Computed values

crystal, space group, functional, result
Tl2SrPuS4, "P2/m, no. 10", r2SCAN+rVV10, density-of-states mass of conduction electrons 7.0 m_e; NC (300 K) 4.6e+20 cm⁻³; ΔE to next CB (same spin) 0.04 eV; hole mass 0.70 m_e; mh* (DOS) 0.77 m_e; effective density of states in the valence band at 300 K 1.7e+19 cm⁻³
Cs2NbI5Br, "I4mm, no. 107", r2SCAN+rVV10, Bader volume averaged over Cs sites 39.1 Å^3; Bader volume averaged over Nb sites 14.8 Å^3; Bader volume averaged over I sites 47.5 Å^3; Bader volume averaged over Br sites 39.3 Å^3
Ho4Sb3, I-43d, r2SCAN+rVV10, minimum Ho–Sb interatomic distance 3.03 angstrom
C13H11FeN2O9, "P-1, no. 2", r2SCAN+rVV10, 2p orbital population per C atom (occupied states) 2.6; occupied C 2p band centre relative to the VBM -5.30 eV; 2p orbital population per O atom (occupied states) 4.8; occupied O 2p band centre relative to the VBM -3.42 eV